{"compound": "tetragonal SnPbS4", "space_group": "I422, #97", "method": "PBEsol", "mean atomic volume [Å3/atom]": 22}
{"compound": "rhombohedral ordered In0.2Al0.8N", "space_group": "R-3m, #166", "system": "at 8 GPa", "method": "LDA", "mean atomic volume [Å3/atom]": 9}
{"compound": "monoclinic GeHfO3", "space_group": "P21/m, #11", "method": "r2SCAN", "mean atomic volume [Å3/atom]": 13}
{"compound": "tetragonal NaAgCaSnS4", "space_group": "I-4, #82", "method": "PBEsol", "mean atomic volume [Å3/atom]": 26}
{"compound": "cubic TiNbVW", "space_group": "F-43m, #216", "system": "at 6 GPa", "method": "HSE06", "mean atomic volume [Å3/atom]": 15}
{"compound": "orthorhombic WMoIrPt", "space_group": "Pmmm, #47", "method": "LDA", "mean atomic volume [Å3/atom]": 14}
{"compound": "tetragonal B7N5P2", "space_group": "I-4m2, #119", "system": "at 5 GPa", "method": "r2SCAN", "mean atomic volume [Å3/atom]": 7}
{"compound": "AuAl", "space_group": "P-6m2", "method": "LDA", "mean atomic volume [Å3/atom]": 18}
{"compound": "zinc-blende Si0.5Ge0.5", "space_group": "F-43m, #216", "system": "-1.2% biaxial strain in the (110) plane", "method": "MS2", "mean atomic volume [Å3/atom]": 21}
{"compound": "monoclinic Nb2WTiC4", "space_group": "Cm, #8", "method": "SOGGA11", "mean atomic volume [Å3/atom]": 11}
{"compound": "CsRbAl2S4", "space_group": "C2", "method": "r²SCAN-L", "mean atomic volume [Å3/atom]": 29}
{"compound": "cubic Mg4CoPt3Sb4", "space_group": "P-43m, #215", "method": "HISS", "mean atomic volume [Å3/atom]": 20}